[LAK on r2SCAN geometries] amorphous ternary oxide containing indium and zinc in a mole ratio of 1 to 1, Zn atom (bonded to 4 O; 3.51 Å from the defect) at an O vacancy holding one H (charge +1; as H on metal; the missing O was bonded to 1 In and 2 Zn; nearest metals Zn at 1.8 Å, In at 2.1 Å, Zn at 2.4 Å, Zn at 3.4 Å and Zn at 3.5 Å) (remark: such values missed their lab check; a learned potential made the glass; the structure isn't a minimum in HSE06): quadrupole coupling C_Q of ⁶⁷Zn = 34.0 MHz
[LAK on r2SCAN geometries] amorphous ternary oxide containing gallium and zinc in a mole ratio of 2 to 1, O atom (neighbours Ga at 1.87 Å (which has 4 O), Ga at 1.90 Å (5 O), Ga at 1.91 Å (3 O); 4.31 Å from the defect) at an O vacancy holding one H (charge 0; as H on metal; the missing O was bonded to 2 Ga and 2 Zn; nearest metals Zn at 1.9 Å, Ga at 2.0 Å, Zn at 2.4 Å, Ga at 2.4 Å and Zn at 3.4 Å) (remark: a learned potential made the glass; it may ionize in a larger cell; this form is never the stable one in HSE06): net s spin on the atom (in its PAW sphere) = 0.013 electrons, net p spin on the atom (in its PAW sphere) = 0.073 electrons